Simulation summary

| Crystal | Space group | Case | Functional | Electron affinity [eV] |
|---|---|---|---|---|
| orthorhombic VAg$_3$Se$_2$S$_2$ | #35 | (201) surface, 3 Ag termination above Se, from the bulk band edges | DFT-HSE06 | 4.92 |